We ran PET-OMat-S (machine-learned potential) on CsRb3Pt2Sb4 (Amm2) and found that its E_form is -0.4 eV atom⁻¹.
When Mo3MnInSnC2 (P3m1) (2 + 2 superlattice) is calculated with r²SCAN, the D(E) averaged from about 0.4 eV below to about 0.4 eV above EF is 0.575 states/eV per atom, the near-EF spin polarization is -16.14 % and the largest local spin magnetic moment μ_spin is 2.616 μ_B.
When Y2Si3Ge3 (C2/m) (2 + 2 superlattice) is calculated with AM05 (remark: doubtful: it includes the strain energy of another functional's geometry), the E_form is -0.5 eV atom⁻¹.
We ran MACE-MPA-0 (machine-learned potential) on LaCuSi (P6_3/mmc) and found that its Hill shear modulus is 31.72 GPa, its Young's modulus (Voigt–Reuss–Hill average) is 81.62 GPa, its C11 is 116.9 GPa, its C12 is 38.21 GPa, its C13 is 47.36 GPa and its C33 is 80.10 GPa.
When Zr4Ta2BiSb (P4/mmm) (2 + 2 superlattice) is calculated with r²SCAN, the mean atomic volume is 21 Å3/atom.
When Pd3Cu2 (R-3m) is calculated with HSE, the E_form is -0.1 eV atom⁻¹.
We ran r²SCAN on Fe3Si (Pm-3n) (remark: doubtful) and found that its orbital magnetic moment μL of the most magnetic species is 0.057 μ_B.
We ran GGA-PBEsol on Sr2CaIn2Sb4 (C2/m) and found that its mean atomic volume is 31 Å3/atom.
We ran PET-OMat-S (machine-learned potential) on Zr2Fe7 (C2/m) and found that its bulk modulus is 151 GPa.
We ran r²SCAN on LaYPt4Ga4 (P4/nmm) (2 + 2 superlattice) and found that its density is 11.35 g/cm3, its mean nearest-neighbor separation is 2.643 Å, its a is 4.199 Å, its lattice parameter c is 21.36 Å, its avg. distance from La to its 16 NNs is 3.332 Å and its avg. distance from Y to its 16 NNs is 3.283 Å.
When Y3Ru2Zn (P4/mmm) is calculated with r²SCAN, the mean atomic volume is 21 Å3/atom.
We ran PET-OMAD-S (machine-learned potential) on MgCdTe2 (P4/mmm) and found that its E_form is -0.5 eV atom⁻¹.